Calculated properties

- hydroxylated monoclinic HfO2(-111) surface (2.3 terminal OH/nm², 2.3 bridging OH/nm²), C atom (bonded to 3 H and N; one of 3 alike) of intact adsorbed Hf(NEtMe)4, surface concentration Γ = 0.76 nm⁻²: r²SCAN ΔSCF on r²SCAN+rVV10 geometries (remark: not checked against measurements) core-level shift of C 1s, referenced to C bonded to 3 H and N in isolated Hf(NEtMe)4, mean of 4 such atoms -0.56 eV, initial-state C 1s binding energy shift vs. C bonded to 3 H and N in gas-phase Hf(NEtMe)4, mean of 4 such atoms 0.29 eV, ΔEFS for C 1s relative to C bonded to 3 H and N in gaseous Hf(NEtMe)4, mean of 4 such atoms -0.85 eV
- (101)-oriented α-cristobalite SiO2 with a single-silanol surface concentration of 4.9 × 10¹⁴ cm⁻², C atom (in C6H20Hf2N3O3; bonded to 3 H and N; one of 6 alike) of the adsorbed product of the step Hf-O-H* + Hf(NMe2)4 → Hf-O-Hf(NMe2)3* + HNMe2 (earlier: HfCl4 binds at O-H and loses Cl as HCl, then H2O replaces the grafted group's Cl with OH, releasing HCl (three times)), surface concentration Γ = 0.61 nm⁻²: HSE06 ΔSCF on r²SCAN+rVV10 geometries (remark: not checked against measurements; the product may have lower forms) carbon 1s core-electron binding-energy shift relative to C bonded to 3 H and N in gaseous Hf(NMe2)4, averaged over 8 such atoms -0.18 eV